First-principles data

DFT-r2SCAN run on Ta2VMn3 (10-14) in P-3m1, no. 164, no spin finished: E_vac − EF = 3.84 eV
DFT-r2SCAN run on Fe2Co (213) in I4/mmm, no. 139 finished: E_vac − EF = 4.14 eV
DFT-r2SCAN run on ScMo2C2H (01-11) in P-3m1, no. 164 finished: E_vac − EF = 3.76 eV
DFT-r2SCAN run on Mg5Tl2Ga (101) in I4/mcm, no. 140 finished: E_vac − EF = 3.81 eV
DFT-r2SCAN run on BaBeSi in P63/mmc, (10-13) surface finished: E_vac − EF = 2.38 eV
r2SCAN+rVV10 run on C15 Laves phase BaPd2 in Fd-3m, (331) surface finished: E_vac − EF = 2.76 eV
DFT-r2SCAN run on ZrTi6N7 in R-3, (3-2-12) surface finished: E_vac − EF = 2.61 eV
DFT-r2SCAN run on TaMo3 (010) in Imma, no. 74 finished: E_vac − EF = 4.54 eV
DFT-r2SCAN run on Sc4Rh3Ir (312) in P4/mmm, no. 123 finished: E_vac − EF = 3.43 eV
DFT-PBEsol run on LiRh2Ga3 (01-11) in P-3m1, no. 164 finished: E_vac − EF = 3.96 eV
DFT-r2SCAN run on Ti4TaN4 (310) in I4/m, no. 87 finished: E_vac − EF = 3.00 eV
DFT-r2SCAN run on Ta2W3Si10 (100) in C2/m, no. 12 finished: E_vac − EF = 4.39 eV
DFT-r2SCAN run on YRuBeB (110) in Pna2_1, no. 33 finished: E_vac − EF = 2.62 eV
DFT-r2SCAN run on LiAuZn2 (331) in Fm-3m, no. 225 finished: E_vac − EF = 3.89 eV
DFT-r2SCAN run on TaNb9O in P4/mmm, (001) surface finished: E_vac − EF = 3.63 eV
DFT-r2SCAN run on YCu2Si2 in I4/mmm, (101) surface finished: E_vac − EF = 3.15 eV
DFT-r2SCAN run on Hf5ON4 (001) in I4/m, no. 87 finished: E_vac − EF = 2.29 eV
DFT-r2SCAN run on TiNb2Cu (108) in P4/nmm, no. 129 finished: E_vac − EF = 4.39 eV
r2SCAN+U run on Tl2Ni2O7 in Imma, (100) surface, no spin finished: E_vac − EF = 5.17 eV
DFT-PBEsol run on SrPt2Al in R-3m, (0001) surface finished: E_vac − EF = 1.78 eV
DFT-PBEsol run on Ac2InGe2 (211) in P4/mbm, no. 127 finished: E_vac − EF = 3.31 eV
DFT-r2SCAN run on Sc2MoTc3 (10-12) in P6_3/mmc, no. 194 finished: E_vac − EF = 3.67 eV
DFT-r2SCAN run on V4NiB4 in Immm, (101) surface finished: E_vac − EF = 4.58 eV
DFT-r2SCAN run on NaHf2BO2 (0001) in P-3m1, no. 164 finished: E_vac − EF = 2.52 eV